DFT results

## orthorhombic Mg2GeO4 (Imma, No. 74), P = 4 GPa
SCAN0 results
theoretical smallest direct gap: 6.058 eV
experiment: Mg2GeO4 (spinel, Fd-3m): optical gap 5.1 eV (film, spectroscopic ellipsometry)